Computed values

## monoclinic AsS₂ (C2/m)
HSEsol results
calculated energy band gap: 1.57 eV

## triclinic Cu₂InBTe₂Se₂ (P1)
PET-MAD-S 1.6 (machine-learned potential) results
polycrystalline transverse sound velocity: 2.193 km/s
elastic Debye temperature θD: 256.2 K

## monoclinic CuBOSe (Cc), under an applied pressure of 1.5 GPa
PBEsol results
relative change in volume ΔV/V0: -2.279 %

## tetragonal Mg₂TiAl (P4/mmm)
PBEsol results
electron-phonon resistivity at 300 K: 14.3 μΩ cm

## cubic NaLaRuH₆ (F-43m)
PBEsol results
bulk modulus B: 62 GPa

## hexagonal InSbO₂ (P6₃/mmc)
SCAN results
volume per atom: 16.0 Å^3/atom

## tetragonal Ag₂CuAsS₄ (I-42m)
LDA results
Voigt–Reuss–Hill shear modulus: 20.56 GPa
VRH-averaged elastic modulus E: 56.63 GPa
stiffness matrix element C11: 88.13 GPa
stiffness matrix element C12: 64.86 GPa
stiffness matrix element C13: 71.35 GPa
stiffness matrix element C33: 110.1 GPa

## cubic Ag₂LiRhH₆ (Fm-3m)
r2SCAN+D3(BJ)-ATM results
static dielectric constant κ: 22.0